r2SCAN with half a core hole run on amorphous In2O3, O atom (of a hydroxyl; neighbours In at 2.18 Å (which has 5 O), In at 2.19 Å (5 O), In at 2.29 Å (7 O); H at 1.001 Å; 1.0 Å from the defect) at interstitial H (charge +1; as a hydroxyl; nearest metals In at 2.5 Å, In at 2.5 Å, In at 2.7 Å, In at 2.8 Å and In at 2.9 Å), 1 eV broadening, energy scale calibrated to ZnO's measured peak (remark: not checked against measurements; a learned potential made the glass) finished: peak cross-section of the O K-edge absorption (1st of 2 peaks) = 0.85 Mb, peak cross-section of the O K-edge absorption (2nd of 2 peaks) = 1.42 Mb
optB88-vdW//r2SCAN+rVV10 run on amorphous SiO2 with 4.1 OH per nm², reaction [C6H4N3]* + Hf(NMe2)4 → NMe2* + [C6H4N3]Hf(NMe2)3 (Hf(NMe2)4 = tetrakis(dimethylamido)hafnium) at a full inhibitor layer of benzotriazole (bound by benzotriazole + OH* → C6H4N3* + H2O; 2.1 per nm²), 1.45 nm² cell (remark: not checked against measurements; an unconfirmed saddle; one patch of a glass that a learned potential made; the slab has a lower form) finished: transition-state energy (relative to the separated reactants) = -0.29 eV, activation barrier (from the adsorbed state) = 0.94 eV
transition-state theory on r2SCAN+rVV10 run on amorphous Si3N4 with 4.3 NH2 and 4.3 NH per nm², tricarbonyl(trimethylenemethane)ruthenium adsorbed, 1.16 nm² cell (remark: not checked against measurements; one patch of a glass that a learned potential made; the slab has a lower form) finished: Arrhenius activation energy of molecular desorption (250 °C) = 0.57 eV, log10 of the prefactor of molecular desorption in s⁻¹ (250 °C) = 17.0, log10 of the rate constant of molecular desorption in s⁻¹ (150 °C) = 10.3, log10 of the rate constant of molecular desorption in s⁻¹ (250 °C) = 11.6, log10 of the rate constant of molecular desorption in s⁻¹ (350 °C) = 12.4, log10 of the rate constant of molecular desorption in s⁻¹ (450 °C) = 13.0
DFT-r2SCAN run on amorphous In-Ga-Zn oxide (In:Ga:Zn = 2:1:1), O atom (bonded to 2 In and 1 Ga; 3.63 Å from the defect) at an O vacancy holding one H (charge -1; as H on metal; the missing O was bonded to 1 In, 1 Ga and 1 Zn; nearest metals In at 2.2 Å, In at 2.6 Å, Ga at 3.3 Å, Zn at 3.6 Å and Ga at 3.8 Å) (remark: not checked against measurements; a learned potential made the glass; it may ionize in a larger cell; metals trap two of the electrons, and in HSE06 such forms are almost never as stable as charge +1; includes a lasting rearrangement of the glass; without the cell's charged background, about 0.2 eV higher per unit of positive charge; with the core hole its sign may differ) finished: initial-state O 1s binding-energy shift (relative to its element's mean in the defect-free film) = -0.12 eV, initial-state O 1s binding-energy shift (relative to the same atom without the defect) = 0.03 eV
transition-state theory on r2SCAN-D4//PBE0-D3(BJ) with Lindemann falloff run on gas-phase reaction cyclo[CHCHCHCHCHCHCHCH] → cyclo[CCHCHCCHCHCHCH] + H2 (remark: the same calculation in ωB97M-V missed its lab check on main-group rates) finished: log10 of the rate constant in s⁻¹ (300 °C, in 100 Pa of N2) = -26.3
HSE06 on r2SCAN geometries run on non-crystalline InGaZnO4, O atom (neighbours Zn at 1.93 Å (which has 4 O), Ga at 1.96 Å (4 O), Zn at 2.01 Å (5 O), In at 2.21 Å (6 O); 2.51 Å from the defect) at interstitial H (charge -1; as H on metal; nearest metals Ga at 1.7 Å, Zn at 1.7 Å, Zn at 2.8 Å, Ga at 3.1 Å and Zn at 3.2 Å) (remark: such values missed their lab check; a learned potential made the glass; usually not the lowest form at this charge; the sign means little, as η is near 1) finished: quadrupole coupling C_Q of ¹⁷O = 1.80 MHz, field-gradient asymmetry η = 0.93
r2SCAN+rVV10 run on clean Si0.5Ge0.5(100)-p(2×2) with buckled dimers and adsorbed O3, coverage 0.82 per nm², reacted: split into 3 × O (on Si), 2 O-O bonds opened (remark: this method missed its lab check; one random arrangement of the alloy; other products may be lower) finished: reactive adsorption energy from the gas (negative if exothermic) = -13.19 eV
RPBE ΔSCF on r2SCAN+rVV10 geometries run on adsorbate-free (111) surface of CoSi2 with Si/Co/Si as its top three atomic layers, Co atom (in C2CoNO3; bonded to N and 2 C, and to Si and Co of the surface) of reacted Co(CO)3(NO) (split into C2CoNO3 (on Co and Si) and CO (on Co)), adsorbate coverage of 0.91 per nm² (remark: its lab check passed, but had no case like this; other products may be lower; less sure for a transition metal in a compound) finished: core-level Co 2p3/2 binding-energy shift (relative to the substrate's own line) = 1.34 eV